Computed values

Y4ZnGa3 (Imm2), (010) surface, 10.7 Å film; HSE06; near-Fermi-level density of states (DOS, window half-width ≈ 0.2 eV) 0.748 states/eV per atom